| compound | symmetry | system | method | remark | result |
|---|---|---|---|---|---|
| amorphous InZnO_x (In/Zn = 1/2) | - | Zn atom (neighbours O at 1.93, 1.97, 1.98 and 2.13 Å; nearest metal Zn at 2.78 Å; 2.7 Å from the defect) at interstitial H (charge +1; as a hydroxyl; nearest metals Zn at 2.5 Å, Zn at 2.5 Å, Zn at 2.7 Å, Zn at 2.7 Å and In at 2.8 Å) | HSE06 ΔSCF on r2SCAN geometries | not checked against measurements; a learned potential made the glass; without the cell's charged background, about 0.2 eV higher per unit of positive charge | ΔBE(Zn 2p) relative to the Zn mean in the defect-free film 0.40 eV |
| baddeleyite-type hafnium(IV) oxide | - | Ta–Si complex (Ta_Hf–Si_Hf), charge 0, C1 symmetry | r2SCAN meta-GGA | - | average Si–O bond length over 3 bonds to the defect Si 1.679 angstrom; total spin magnetic moment 1 μB |
| Si0.5Ge0.5(100), with OH on each dimer's Si and H on its Ge, on alternate sides of the row | - | recoil ejection of GeH from the surface, kick along the outward normal to the group GeH as a whole, which has 3 Ge-Si bonds to the surface and whose Ge lies 2.14 Å below the highest atom, 1.22 nm² cell at 0 K | r2SCAN molecular dynamics | not checked against measurements | estimated outward translational energy of the desorbed Ge atom after a recoil of 8.597 eV 0.29 eV; estimated outward translational energy of the desorbed Ge atom after a recoil of 9.07 eV 0.68 eV |
| Ta2AlC | P63/mmc | interstitial F, most stable site, F next to 3 Al and 2 Ta, F taken from HF with release of H2 | r2SCAN meta-GGA | not checked against measurements | energy of solution ΔE_sol (ZPE not included) 0.45 eV; zero-point-corrected energy of solution ΔE_sol 0.37 eV |
| an N vacancy near the interface of SiO2 on the polar faces of GaN | - | 3.2 Å into the GaN from interface 2, the N face, (000-1), of GaN against SiO2, at a site bonded to 4 Ga | r2SCAN meta-GGA | one site in one model; the same calculation in HSE06 missed its lab check | disproportionation energy U_eff for 2 D^q → D^(q+1) + D^(q−1), q = 0 -0.03 eV |
| monoclinic β-Ga2O3 (C2/m) with 4.17% of the Ga atoms replaced by Mn (1.6×10²¹ cm⁻³) | - | periodic array of neutral dopants, site beside 6 O, at the undoped r2SCAN lattice, site symmetry m, no spin-orbit coupling | TASK on r2SCAN geometries | not checked against measurements; another form is close in energy, and other methods may prefer it; other states lie between the host-like edges | computed change in the gap between the host-like VBM and CBM on doping 0.104 eV |
| wurtzite GaN | P63mc | Ca on Ga's site next to S on N's site, charge +1, spin 1/2, about Cs symmetry, nucleus: Ga with 4 N at 1.93 to 1.95 Å, 3.34 Å from the atom with the most spin | HSE06 hybrid DFT | - | ⁶⁹Ga quadrupole coupling constant -4.09 MHz; EFG asymmetry (Vxx − Vyy)/Vzz 0.46; atomic spin population (Voronoi partitioning) -0.002 electrons; integrated s spin density inside the atomic PAW sphere -0.001 electrons; spin-up minus spin-down p occupation in the atom's PAW sphere -0.001 electrons |
| titanium trialuminide | I4/mmm | suspended 1.02 nm diameter [100]-oriented nanowire, D022 structure, 20 atoms per repeat, as Al15Ti5 | r2SCAN meta-GGA | magnetic here, unlike the bulk, perhaps spuriously; functionals differ widely on its moments; a lower magnetic state may have been missed | DOS at EF 0.568 states/(eV atom) |
| reaction SiH2I2* → SiH2I* + I* on Ni/Si-terminated NiSi(111) with 1.9 dmap (1-dimethylamino-2-propoxide) per nm² preadsorbed | - | 1.54 nm² cell, dmap: 1-dimethylamino-2-propoxide | harmonic transition-state theory on RPBE//rev-vdW-DF2 | the layer has a lower arrangement that the search missed | base-10 logarithm of the per-site reverse rate constant in s⁻¹ at 300 °C and unit coverages -10.9; log10(reaction probability per collision from the gas) at 300 °C, site blocking by the layer ignored -8.7 |
| α-cristobalite SiO2(101) with a surface NH2 density of 4.9 nm⁻² | - | etch step (*O)SiF3 + HF(g) + H2O(g) → *OH + H2O(g) + SiF4(g) (HF breaking the last Si-O back bond, with H2O as the proton's relay; once the site has reacted with 2 HF), 1.63 nm² cell | HSE06-D3(BJ)//r2SCAN+rVV10 | r2SCAN+rVV10 missed its lab check on barriers; a higher saddle may lie on the way; a lower path may exist; the saddle covers only a later part of the step; the saddle covers only part of the step; the surface is metastable, as it has a lower form | reverse barrier height measured from the adsorbed product state 0.39 eV |
| Ga7AlAs8 | F-43m | F at the As position (F_As), an ordered alloy, on the 16e site with 1 Al + 3 Ga neighbours at a mean 2.45 Å | DD-RSH-CAM | - | shortest F–Al bond length, q = +2 1.72 angstrom; F dopant offset from the lattice site at q = +2 0.63 angstrom; shortest F–Al bond length, q = 0 1.76 angstrom; F dopant offset from the lattice site at q = 0 1.21 angstrom |
| boron at the Σ13 (431)[-111] symmetric tilt boundary of body-centered cubic W | - | most stable interstitial site, one solute atom per 1.02 nm² | r2SCAN meta-GGA | this method missed its lab check | solute segregation energy, referenced to an interstitial site in bulk W (negative values favour segregation) -3.31 eV |
| carbon interfacial diffusion at the coincidence-lattice interface of Cu(111) against Si3N4(0001) in its β phase | - | matched at 9:1 surface cells, rotated by 0°, Si3N4 strained by -0.3% and -0.3% | DFT (PBEsol) | the same calculation in r2SCAN missed its lab check; an idealized interface | C interstitial migration barrier along [-101] 1.62 eV; C interstitial migration barrier along [1-21] 1.62 eV |
| 2H-aluminium nitride | - | O–O complex (O_N–O_N), charge 0, C1 symmetry, atom: the defect's O with the shorter distance to its nearest Al, with 3 Al as neighbours | r2SCAN meta-GGA | - | maximum eigenvalue of the atom's 3×3 on-site Hessian block (all other atoms frozen) 23.2 eV/Å²; on-site force constant along the intermediate principal axis (all other atoms fixed) 21.7 eV/Å²; minimum principal value of the onsite force-constant tensor Φii (all other atoms clamped) 7.41 eV/Å² |
| H2O2/HCl oxidation of the Ge-Ge bond in Ge(GeH3)2(OH)-GeH3, a cluster model of germanium, in water | - | 3 further explicit waters, etchant at 1 mol/L, its parts already together, one-step oxidation | ωB97M-V/SMD//B3LYP-D4 | this method missed its lab check; ωB97M-V's barriers for Ge and SiGe are far above those from measured etch rates | gas-phase electronic term ΔE‡_gas of the Gibbs energy of activation at 25 °C 40.2 kJ/mol; implicit-solvent correction to the activation free energy at 25 °C 28.0 kJ/mol; ZPE contribution to ΔG‡ at 25 °C 1.7 kJ/mol; thermal enthalpy correction to ΔG‡ (excluding ZPE) at 25 °C -0.6 kJ/mol; entropic barrier −TΔS‡ at 25 °C 58.9 kJ/mol |
| aqueous-phase reaction between Si(OH)2(OSiH3)(CH2NH2) and H2O forming Si(OH)3(CH2NH2) and SiH3(OH) | - | undissociated molecules at 1 mol/L in pure water, no explicit solvent | PBE0-D3(BJ)/SMD//B3LYP-D4 | checked against only a few measurements | ΔG of reaction (25 °C) 6.8 kJ/mol |